Computed values

| crystal | symmetry | theory | result | measured |
|---|---|---|---|---|
| orthorhombic distrontium germanide | Pnma, No. 62 | r2SCAN+rVV10 | mass density 4.14 g/cm³; formation energy with respect to competing phases -63 meV atom⁻¹; cohesive energy E_c 3.31 eV per atom | - |
| Ni2V4O9 | Cc, No. 9 | DFT-r2SCAN | mass density 5.31 g/cm³; formation energy with respect to competing phases 27 meV atom⁻¹; cohesive energy E_c 5.83 eV per atom | - |
| Ho6ScSe8 | Fm-3m | DFT-r2SCAN | mass density 7.60 g/cm³; formation energy with respect to competing phases 6 meV atom⁻¹; DOS at E_F 0.37 per eV per atom | - |
| Heusler Ni2MnSn | Fm-3m, No. 225 | DFT-r2SCAN | mass density 8.85 g/cm³; formation energy with respect to competing phases 14 meV atom⁻¹; cohesive energy E_c 4.16 eV per atom; DOS at E_F 0.50 per eV per atom | - |
| zinc-blende BePo | F-43m | r2SCAN+rVV10 | mass density 7.22 g/cm³; formation energy with respect to competing phases -111 meV atom⁻¹; cohesive energy E_c 3.28 eV per atom | density = 7.3 g/cm³ (sphalerite) |
| CaSb3O6 | R-3, No. 148 | r2SCAN+rVV10 | mass density 5.48 g/cm³; formation energy with respect to competing phases 240 meV atom⁻¹; cohesive energy E_c 4.47 eV per atom; DOS at E_F 0.39 per eV per atom | - |
| Tl2SnTe3 | Pnma, No. 62 | DFT-r2SCAN | mass density 7.11 g/cm³; formation energy with respect to competing phases -16 meV atom⁻¹; cohesive energy E_c 2.70 eV per atom | density = 7.53 g/cm³ (orthorhombic, directly measured) |
| InTi3Se6 | P-3m1, No. 164 | r2SCAN+rVV10 | mass density 5.43 g/cm³; formation energy with respect to competing phases 41 meV atom⁻¹; cohesive energy E_c 4.54 eV per atom; DOS at E_F 0.37 per eV per atom | - |
| NaGaTe2 | I-42d, No. 122 | DFT-r2SCAN | mass density 4.27 g/cm³; cohesive energy E_c 2.83 eV per atom | - |
| CoNiSi4 | R-3m, No. 166 | DFT-r2SCAN | mass density 5.03 g/cm³; formation energy with respect to competing phases -25 meV atom⁻¹; cohesive energy E_c 5.10 eV per atom; DOS at E_F 0.17 per eV per atom | - |
| La3FeO6 | Cmc21 | r2SCAN+U+rVV10 | mass density 6.00 g/cm³; formation energy with respect to competing phases 28 meV atom⁻¹ | - |
| Ag2Te2S | C2/m, No. 12 | r2SCAN+rVV10 | mass density 6.25 g/cm³; formation energy with respect to competing phases 72 meV atom⁻¹; cohesive energy E_c 2.88 eV per atom; DOS at E_F 0.38 per eV per atom | - |
| ZnBeTe2 | I-42d, No. 122 | DFT-r2SCAN | mass density 5.38 g/cm³; formation energy with respect to competing phases 7 meV atom⁻¹; cohesive energy E_c 2.96 eV per atom | - |
| Ca6InO8 | Fm-3m, No. 225 | r2SCAN+rVV10 | mass density 3.74 g/cm³; formation energy with respect to competing phases 89 meV atom⁻¹; cohesive energy E_c 5.44 eV per atom; DOS at E_F 0.29 per eV per atom | - |
| NaTlS2 | Pna21, No. 33 | r2SCAN+rVV10 | mass density 4.36 g/cm³; formation energy with respect to competing phases 29 meV atom⁻¹; cohesive energy E_c 3.08 eV per atom | - |
| SrCu2Ga | R-3m, No. 166 | DFT-r2SCAN | mass density 5.70 g/cm³; formation energy with respect to competing phases -19 meV atom⁻¹; cohesive energy E_c 3.38 eV per atom; DOS at E_F 0.45 per eV per atom | - |
| Fe4Co8Ga3Ge | Pm-3m, No. 221 | DFT-r2SCAN | mass density 8.87 g/cm³; formation energy with respect to competing phases -2 meV atom⁻¹; cohesive energy E_c 4.56 eV per atom; DOS at E_F 0.24 per eV per atom | - |
| lithium borocarbide | P63/mmc, No. 194 | DFT-r2SCAN | mass density 2.17 g/cm³; formation energy with respect to competing phases -87 meV atom⁻¹; cohesive energy E_c 5.58 eV per atom | - |
| Li2MgSiS4 | Pmn21 | r2SCAN+rVV10 | mass density 2.03 g/cm³; formation energy with respect to competing phases -1 meV atom⁻¹; cohesive energy E_c 4.11 eV per atom | - |
| Ca2Ni7 | R-3m | DFT-r2SCAN | mass density 6.51 g/cm³; formation energy with respect to competing phases -3 meV atom⁻¹; cohesive energy E_c 4.19 eV per atom; DOS at E_F 0.72 per eV per atom | - |
| rock-salt rubidium bromide | - | DFT-r2SCAN | mass density 3.31 g/cm³; formation energy with respect to competing phases -310 meV atom⁻¹; cohesive energy E_c 3.03 eV per atom | density = 3.35 g/cm³ (face-centred cubic), cohesive energy = 3.05 eV per atom |
| NbRhP | Pnma, No. 62 | r2SCAN+rVV10 | mass density 8.91 g/cm³; formation energy with respect to competing phases -68 meV atom⁻¹; cohesive energy E_c 6.37 eV per atom; DOS at E_F 0.59 per eV per atom | - |
| Rb2CrO3 | P21/m, No. 11 | r2SCAN+U | mass density 3.91 g/cm³; formation energy with respect to competing phases 41 meV atom⁻¹ | - |
| CuIn2Se3I | Cm, No. 8 | DFT-r2SCAN | mass density 5.36 g/cm³; formation energy with respect to competing phases 25 meV atom⁻¹; cohesive energy E_c 3.09 eV per atom | - |